First-principles data

amorphous In-Ga oxide (In:Ga = 1:2), Ga atom (bonded to 4 O; 3.72 Å from the defect) at an O vacancy (charge +2; the missing O was bonded to 1 In and 2 Ga; nearest metals Ga at 2.0 Å, Ga at 2.3 Å, In at 2.5 Å, Ga at 2.9 Å and Ga at 3.1 Å); HSE06 on r2SCAN geometries (remark: such values missed their lab check; a learned potential made the glass); ⁷¹Ga quadrupolar coupling constant C_Q -30.3 MHz
amorphous Al2O3 on amorphous SiO2, O vacancy (charge 0; 3.7 Å into the amorphous Al2O3 from the interface; nearest its centre are Al at 1.5 Å, Al at 1.6 Å and Al at 1.8 Å) in a stack; PBEsol on HSE06 geometries (remark: atoms' shifts narrowly missed their lab check; one small model of the interface); defect-induced initial-state Al 2p core-level shift for one atom 1.5 Å from the defect center -0.05 eV; defect-induced initial-state Al 2p core-level shift for one atom 1.6 Å from the defect center -0.01 eV; defect-induced initial-state Al 2p core-level shift for one atom 1.8 Å from the defect center 0.30 eV; defect-induced initial-state O 1s core-level shift for one atom 2.4 Å from the defect center 0.30 eV; defect-induced initial-state O 1s core-level shift for one atom 2.5 Å from the defect center 0.16 eV; initial-state O 1s shift from the defect for the 3rd highest-valued of 3 atom sorts at 2.7 Å from the defect's centre, averaged over 2 atoms -0.04 eV
initially bare hexagonal La2O3(0001), after replacing 0.8 O per nm² by 2 F each, reaction O(surface) + 2 HF(g) → 2 F(surface) + H2O(g), 1.20 nm² cell; rev-vdW-DF2//r2SCAN+rVV10 (remark: not checked against measurements); mean ΔE_rxn from zero up to this coverage -2.19 eV
(10-10) face of β-Si3N4, initially adsorbate-free, following HBr uptake of 6.8 molecules/nm², removal of one surface atom as NH3(g), surface unit cell of 1.32 nm²; rev-vdW-DF2//r2SCAN+rVV10 (remark: not checked against measurements; a rebuilt layer, which a real surface needn't reach; an upper bound); energy cost of removal at the easiest site found, with any ligands abstracted from the surface 5.25 eV